rev-vdW-DF2 run on CCCHCC adsorbed on Ru(10-11) finished: net Bader charge of the adsorbate = -1.41 e, adsorption-induced work function shift Δφ for a surface area of 0.93 nm² per adsorbate = -0.29 eV, highest unscaled harmonic adsorbate frequency ω_max = 3029 cm⁻¹